Computed values

With HSE06, we obtain for Zr₂NbPd [P4/mmm, #123] (remark: doubtful: it includes the strain energy of another functional's geometry) a ΔE_f of -0.37 eV per atom. Calculations on Mg₂Ag₃PdAl₄ [P1, #1] with SOGGA yield a ΔE_f of -0.24 eV per atom. With GGA-PBEsol, we obtain for Au₅Sn [C2/m, #12] a ΔE_f of -0.05 eV per atom. In experiments on Au5Sn (ζ′, hcp, R32), the formation enthalpy is -34.8 kJ/mol, or -0.0601 eV/atom. With GGA-PBEsol, we obtain for ordered Ta₁.₅Nb₀.₅MnIn [I4/mmm, #139] a ΔE_f of -0.02 eV per atom.